Within GGA-PBEsol, a film, in (001) orientation, of NbZr4C4 (≈9-Å-thick layer with the outermost C substituted by Ge, indices in the ordered crystal's lattice basis) is found to have an electronic density of states near the Fermi level (within about 0.2 eV) of 0.661 states/eV per atom.
PtSrTeO6 in P312, no. 149 was studied in GGA-PBEsol, where its lowest zone-center optical phonon frequency (negative if imaginary) equals 123.6 cm⁻¹.
Within optB86b-vdW, Ga4NAs3 in Pm, no. 6 is found to have a computed E_gap (HOMO-LUMO) of 0.000 eV.
A neutral vacant Al site (site 1 of 3) in Al3Ru4Mo in P4/mmm, no. 123 (supercell size: 32 atoms, reference: pure elements) was studied in r²SCAN, where its E_form equals 4.29 eV.
The (100) surface of BaCuGa3 in I4mm (6.6 Å film) was studied in r²SCAN, where its electronic density of states near the Fermi level (within about 0.2 eV) equals 0.570 states/eV per atom.
A neutral vacant F site in ZnSrSbF in P4/nmm, no. 129 (periodic cell with 32 atoms) was studied in r2SCAN+D3(BJ)-ATM (remark: doubtful: the moment doesn't fit the electron count, so bands are partly filled on this k-mesh), where its cell spin magnetic moment equals 0.778 Bohr magnetons and its largest local magnetic moment (spin contribution) equals 0.024 Bohr magnetons.
The (001) surface of Al2O3 in P21/c (10.1 Å film) was studied in BLYP, where its ionization potential (IP) equals 7.25 eV.
Cs2HOCl in P21/m was studied in GGA-PBEsol, where its ΔH_f equals -1.62 eV/atom.
A neutral vacant Al site (13-fold site) in Al5Ni2Ti in I4/mmm, no. 139 (supercell size: 32 atoms, reference: pure elements) was studied in PET-OMAD-S (machine-learned potential), where its E_form equals 2.25 eV.
Within MS1, substitutional As on the Al site (next to 2 Al and 10 Pt) in Al3Pt5 in Pbam, no. 55 (1/12 substitution) (remark: doubtful: it includes the strain energy of another functional's geometry) is found to have a substitution energy E_sub of 3.13 eV.
Au substituting for Ni (next to 4 Cu, 1 Sb and 3 Sn) in Ni6Cu3Sn2Sb in P-3m1 (1 in 24) was studied in SevenNet-l3i5 (machine-learned potential), where its substitution energy E_sub equals 0.60 eV.
The (001) face of Ga-III (11.2 Å thick film) was studied in GGA-PBEsol (remark: doubtful), where its electronic density of states near the Fermi level (within about 0.2 eV) equals 0.324 states/eV per atom.
V3S4 in P6_3/m, no. 176 was studied in HSE, where its electronic density of states near the Fermi level (within about 0.4 eV) equals 0.278 states/eV per atom.
A film, in (11-20) orientation, of Sn2AgPd (t ≈ 10 Å, outermost Sn atoms replaced with Ga) was studied in HSEsol, where its electron work function equals 4.24 eV.
The (11-20) surface of Bi2SbTe in R-3m (9.2 Å film) was studied in GGA-PBEsol, where its average nearest-neighbor distance ⟨d_NN⟩ equals 2.976 Å, its vertical distance between the film's topmost and bottommost nuclei equals 7.062 Å and its minimum atomic pair distance r_min equals 2.904 Å.
The neutral Al self-interstitial in AlGa6YN8 in P-42m, no. 111 (periodic cell with 32 atoms) was studied in vdW-DF-cx, where its cell spin magnetic moment equals 0.946 Bohr magnetons and its largest local magnetic moment (spin contribution) equals 0.290 Bohr magnetons.
Within HSE, the (110) face of Zn5Sc4Ca in P4/mmm, no. 123 (9.5 Å thick film) (remark: doubtful: it includes the strain energy of another functional's geometry) is found to have a γ_surf of 1.23 J m⁻².
Within AM05, the (100) face of Co2MgB2 in I4/mmm, no. 139 (5.1 Å thick film) is found to have an electron work function of 4.18 eV.
The (010) face of Cu2SiSe3 in Imm2, no. 44 (11.5 Å thick film) was studied in HSE (remark: doubtful: it includes the strain energy of another functional's geometry), where its γ_surf equals 0.20 J m⁻².
Within OFR2, substitutional Hf on the Sr site (14-fold site) in Al6Sr5 in P-6m2, no. 187 (1/20 substitution) is found to have an electronic density of states near the Fermi level (within about 0.4 eV) of 0.555 states/eV per atom.
Within SG4, AgCuBa2F12 in C2/m, no. 12 is found to have an electronic density of states near the Fermi level (within about 0.4 eV) of 0.514 states/eV per atom.
Substitutional Al on the Ge site (4-fold site) in CuIr4Ca2Ge3 in C222, no. 21 (1/9 substitution) was studied in GGA-PBEsol, where its electronic density of states near the Fermi level (within about 0.4 eV) equals 0.390 states/eV per atom.
The (010) face of AgPtY in Cmcm, no. 63 (4.8 Å thick film) was studied in rev-vdW-DF2, where its electron work function equals 2.91 eV.
The (110) face of RuCs2Cl6 in Fm-3m, no. 225 (7.2 Å thick film) was studied in r²SCAN, where its average nearest-neighbor distance ⟨d_NN⟩ equals 2.603 Å, its vertical distance between the film's topmost and bottommost nuclei equals 6.805 Å and its minimum atomic pair distance r_min equals 2.311 Å.
Cr2Hf3N5 in I4/mmm, no. 139 was studied in GGA-PBEsol, where its electronic density of states near the Fermi level (within about 0.2 eV) equals 0.376 states/eV per atom, its spin polarization near the Fermi level equals 5.44 %, its G_VRH equals 156.3 GPa, its Young's modulus (Voigt–Reuss–Hill average) equals 388.0 GPa, its C11 equals 460.9 GPa and its C12 equals 159.5 GPa.
Within r²SCAN, a nanosheet of CrLiBr4 in P2/m, no. 10 (2L) is found to have a magnetic moment per atom of 0.50 μ_B/atom.
The (11-20) surface of CrIr in P-6m2 (12.0 Å film) was studied in GGA-PBEsol, where its electronic density of states near the Fermi level (within about 0.2 eV) equals 1.032 states/eV per atom.
half-Heusler TiNiGe in F-43m was studied in OFR2, where its hole effective mass (harmonic mean over directions) equals 0.835 mₑ.
The (100) surface of Cs2TlCl5 in I4mm (7.7 Å film) was studied in r²SCAN, where its conduction band minimum below the vacuum level equals 4.59 eV.
The (010) face of CaCO3-IIIb (12.1 Å thick film) was studied in GGA-PBEsol, where its conduction band minimum below the vacuum level equals 1.74 eV.
Substitutional Ga on the Pt site (next to 6 Te) in Pt2Te3 in R-3m, no. 166 (25% Ga doping) was studied in r²SCAN, where its a-axis lattice constant equals 4.004 Å, its unit-cell edge length c equals 54.88 Å, its average bond length at the dopant site (6 nearest neighbors) equals 2.821 Å and its ΔV_atom/V_atom equals 2.392 %.
Substitutional Nb on the Hf site in Pd9MnHf2 in P4/mmm, no. 123 (1/4 substitution) was studied in HISS, where its electronic density of states near the Fermi level (within about 0.4 eV) equals 0.173 states/eV per atom, its spin polarization near the Fermi level equals 7.85 %, its cell spin magnetic moment equals 9.27 Bohr magnetons and its largest local magnetic moment (spin contribution) equals 4.607 Bohr magnetons.